DFT results

Calculations on wurtzite AlN co-doped with Ca (8.33% of cation sites) and Ti (8.33% of cation sites) ((0001) thin film under +2% biaxial strain, one quasirandom Al₄₀Ca₄Ti₄N₄₈ supercell) with r²SCAN+rVV10 yield a unit-cell volume per cation site of 22.49 Å³, a lattice parameter ratio c/a of 1.522, a mean u parameter of 0.3928 and a mean of the two in-plane normal stresses (positive in tension) of 7.1 GPa.